First-principles data

- solid In2(dmae)2(Me)4, molecular crystal, space group Pna21: r2SCAN-D4//rev-vdW-DF2 (remark: the same calculation in rev-vdW-DF2 missed its lab check on differences between like compounds; melting and decomposition are ignored; this method overstates metal-organics' vapor pressures, on average over tenfold) vapour pressure at 25 °C expressed as log₁₀(p/Pa) -0.8, vapour pressure at 50 °C expressed as log₁₀(p/Pa) 0.6, vapour pressure at 100 °C expressed as log₁₀(p/Pa) 2.9, vapour pressure at 150 °C expressed as log₁₀(p/Pa) 4.7, T_sub at a vapor pressure of 1 Torr 354 K
- zinc-blende Si0.5Ge0.5, point defect S_Si, an ordered alloy, charge +1, spin 1/2, about Td symmetry, nucleus: Ge with 4 Si at 2.40 to 2.41 Å, 3.83 Å from the atom with the most spin, mean of 12 alike: HSE06 (remark: the isotropic part lacks core polarization) ⁷³Ge Fermi contact hyperfine interaction -7.54 MHz, anisotropic ⁷³Ge hyperfine coupling constant b (A∥ = a + 2b) -0.33 MHz
- α-MoO3(010) (initially bare) after replacement of 3.1 O/nm² with 2 Cl per O, in-plane supercell area: 1.29 nm2: r2SCAN+rVV10 (remark: a rebuilt layer, which a real surface needn't reach; the slab may be too thin) average Bader charge on added Cl atoms coordinated to 1 Mo -0.43 e, mean Cl-Mo bond distance for added Cl coordinated to 1 Mo 2.275 Å
- beta-gallia (C2/m), V_Ga-Hf_Ga, energetically preferred configuration in each charge state: r²SCAN (remark: not checked against measurements) defect relaxation volume for q = 0 3.7 Å³
- substitutional In on the Nb site in amorphous Ni60Nb40, sample mean, one value per site: r²SCAN (remark: a learned potential made the glass) QTAIM charge of In 0.11 e, volume of the Bader basin of In 17.3 Å³, local moment on the In atom 0 μB, nearest-neighbor distance of In 2.64 Å
- elementary step CHC* → C2* + H* on F-covered Ru(0001) with 11.8 preadsorbed F atoms per nm², periodic surface cell of 1.02 square nanometres: harmonic transition-state theory on RPBE//rev-vdW-DF2 (remark: the layer rearranges into a higher form than its reference, and a lower one may exist) log10(k_rev/s⁻¹) at 300 °C, per site at unit coverages 7.3
- amorphous mixed oxide of indium, gallium and zinc in the atomic proportions 1:3:6, Ga atom (neighbours O at 1.80, 1.80 and 1.83 Å; H at 1.69 Å; nearest metal Ga at 3.04 Å; 1.69 Å from the defect) at an O vacancy holding two H (charge +2; as one H on metal and a hydroxyl; the missing O was bonded to 2 Ga and 1 Zn; nearest metals Ga at 1.8 Å, Ga at 1.9 Å, Zn at 2.6 Å, Zn at 3.2 Å and Ga at 3.4 Å): r²SCAN (remark: not checked against measurements; a learned potential made the glass; without the cell's charged background, about 0.2 eV higher per unit of positive charge; with the core hole its sign may differ) Ga 1s BE shift (initial state only) vs. mean Ga BE of the defect-free film 0.38 eV, Ga 1s BE shift (initial state only, same atom, defective minus pristine) 0.85 eV
- alpha-aluminium oxide (R-3c), Hf_Al-Ge_Al, charge 0, atom: O with 2 Al at 1.78 to 1.79 Å and 1 Hf at 2.04 Å, 2.0 Å from the defect: PBEsol ΔSCF on r2SCAN geometries (remark: such values missed their lab check) EB(O 1s) − EB(O 1s, perfect crystal) -0.91 eV
- W(110)-(2×1)-O (θ = 1/2, 3-fold hollow sites), Cl atom (in Cl3Ti; bonded to Ti, and to W of the surface) of the adsorbed product of the step TiCl4 → TiCl3* + Cl*, surface coverage 0.88 nm⁻²: PBEsol ΔSCF on r2SCAN+rVV10 geometries (remark: its lab check passed, but had no case like this; the product may have lower forms) Cl 2p3/2 core-level binding energy relative to EF (calibrated against one experimental peak) 198.98 eV
- pristine (100) facet of TiN, one impact of a neutral 5 eV O atom, θ = 0°, aim point 0.1 Å from the topmost Ti, impact parameter 0.10 Å to an Ti at depth 0.2 Å and 0.10 Å to an N at depth 2.2 Å, T = 0 K, depth positive below the host's top atom, negative above: r2SCAN molecular dynamics (remark: one trajectory, not a mean) distance from the projectile to the nearest atom at 1.1 fs 3.19 Å, distance from the projectile to the nearest atom at 8.7 fs 2.53 Å, distance from the projectile to the nearest atom at 15.4 fs 1.83 Å, distance from the projectile to the nearest atom at 22.5 fs 1.20 Å, distance from the projectile to the nearest atom at 25.3 fs 1.38 Å, distance from the projectile to the nearest atom at 33.6 fs 2.31 Å
- the gas-phase insertion Al(CH3)2Cl + SiHCl → Al(SiHCl2)(CH3)2: ωB97X-D3(BJ) Al···Cl distance for the cleaved bond in the product 3.61 Å, Mayer bond index for the cleaved Al-Cl bond in the product 0.05, Al–Si internuclear separation for the product's new bond 2.44 Å, Mayer bond index for the Al-Si bond formed in the product 0.80, Si–Cl internuclear separation for the product's new bond 2.08 Å, Mayer bond index for the Si-Cl bond formed in the product 1.08
- Sn at the Rh(111)/TaN(0001) coincidence interface with Ta-terminated WC-type TaN, 1 solute per 1.00 nm², 16:13 surface unit cell match, twist angle 13.9°, TaN strain 1.5% and 1.5%: r²SCAN (remark: this method missed its lab check; an idealized interface, with no sites tried inside the TaN; the host has moments that may be an artifact; the conductor would break within itself first) free-surface minus interface segregation energy per solute atom (Rice-Wang, negative = embrittling), with the solute on the Rh fracture surface -1.20 eV, work of separation with solute minus that without, per area (solute on the Rh side of the fracture) -0.19 J/m²
- cubic tantalum monocarbide (TaC) (Fm-3m), suspended 0.43 nm diameter [111]-oriented nanowire, 10-atom Ta5C5 repeat unit: r²SCAN (remark: this method missed its lab check on elements' work functions; partly reconstructed from the ideal cut; magnetic here, unlike the bulk, perhaps spuriously) electron work function 4.12 eV
- amorphous mixed oxide of indium, gallium and zinc in the atomic proportions 1:1:4, O atom (bonded to 1 In, 1 Ga and 1 Zn; 3.15 Å from the defect) at an O vacancy (charge +2; the missing O was bonded to 2 In and 2 Zn; nearest metals Zn at 2.2 Å, Zn at 2.2 Å, Ga at 2.7 Å, In at 2.8 Å and In at 2.9 Å): HSE06 on r2SCAN geometries (remark: such values missed their lab check; a learned potential made the glass) C_Q (e²qQ/h) of ¹⁷O 3.63 MHz
- shorted metal-ferroelectric-metal structure of Pca2_1 HfO2(001) with Ti-terminated TiN(111) as top and bottom electrodes, 8 cation planes thick, rock-salt TiN strained to fit the film, abrupt single-domain model, polarization counted from cubic fluorite, with 1/2 O removed and 1/2 F added for each outermost cation at its top interface, polarized away from the top interface: LDA on r2SCAN+rVV10 geometries (remark: not checked against measurements; includes any change in the interface's reconstruction) energy change from the stoichiometric interface (relative to O2 and F2 at 0 K, uncorrected) 0.99 eV per O replaced
- cubic gallium(III) arsenide, N_As-Ga_As, charge 0, Cs symmetry, local vibrational mode: the 2nd highest of 3: r²SCAN (remark: the ground state's spin is unsure; another spin is lower in r2SCAN) KE(defect N)/KE(mode) 0.94, fraction of the mode's kinetic energy on a Ga atom 2.07 Å from the defect's N atom 0.02, angular deviation from ⟨110⟩ of the motion of the nitrogen atom in the defect 2 deg